Simulation summary

At the r2SCAN meta-GGA level, InAl2N3 (Cc) shows a static dielectric constant ε_0 of 9.4.